DFT results

barium lutetium oxide (Ba3Lu2O7) in #139, pressure: 3 GPa by r2SCAN (remark: without LO-TO splitting) → highest zone-center phonon 564 cm-1
V-Au compound VAu4 in #139 by HSE03 (remark: without LO-TO splitting) → highest zone-center phonon 245 cm-1
Ta-W compound TaW4 in #166, (11-20) plane strained biaxially by +1% by PET-OMAD-S (machine-learned potential) (remark: without LO-TO splitting) → highest zone-center phonon 190 cm-1
yttrium silver telluride (YAgTe2) in #156 by r2SCAN (remark: without LO-TO splitting) → highest zone-center phonon 174 cm-1